## TbPtSi (Pnma)
r2SCAN meta-GGA results
absorption of a small sphere in water (400 to 700 nm): 18 μm²/μm³
absorption of a small sphere in water (700 to 1350 nm): 7.7 μm²/μm³

## CuCr2(P2O7)2 (P21/c)
r2SCAN+U results
nearest neighbours (P–O): 1.48 Å
nearest neighbours (Cr–O): 1.92 Å
nearest neighbours (Cu–O): 1.92 Å

## monoclinic Na₂SrThSe₄ (P2/m)
HSE06 hybrid DFT results
calculated least direct gap: 2.72 eV
calculated band gap with spin-orbit coupling: 2.61 eV
calculated least direct gap with spin-orbit coupling: 2.61 eV

## tetragonal Ba₂Sr₂Bi₂O (I4/mmm)
r2SCAN+SOC results
valence spin splitting: 0.00 meV
valence spin splitting coefficient α: 0.00 eV Å
conduction spin splitting: 0.00 meV
conduction spin splitting coefficient α: 0.00 eV Å

## orthorhombic Dy₂Rh₃Si₅ (Ibam)
r2SCAN meta-GGA results
permittivity at 633 nm (ε1): 1.8
permittivity at 633 nm (ε2): 13

## K2IF5 (P-1)
r2SCAN meta-GGA results
r2SCAN gap without the coupling: 3.46 eV

## orthorhombic RuCuZnAl (Pmmm)
r2SCAN meta-GGA results
elastic constant (C11): 253 GPa
elastic constant (C12): 147 GPa
elastic constant (C13): 146 GPa
elastic constant (C22): 313 GPa
elastic constant (C23): 69.4 GPa
elastic constant (C33): 301 GPa

## rhombohedral LiAgPb₂Br₆ (R3)
r2SCAN shifted to the HSE06 gap+SOC results
refractive index at long wavelengths: 2.16
electronic permittivity: 4.67
refractive index at 589 nm: 2.28
birefringence at long wavelengths: 0.050
birefringence at 589 nm: 0.065
Abbe number: 12